Calculated properties

IrPdAl2 intermetallic (#123) by r2SCAN → field gradient Vzz (Pd) 2.27 ×10²¹ V/m², field gradient's asymmetry (Pd) 0.00, quadrupole coupling size (Pd) 36.3 MHz, highest NQR line (Pd) 10.9 MHz, field gradient Vzz (Al) -0.27 ×10²¹ V/m², field gradient's asymmetry (Al) 0.00
Zr4PdPt intermetallic (#65) by r2SCAN → width of hyperbolic range 0.00 eV, mean interband ε2 from 800 to 2500 nm 38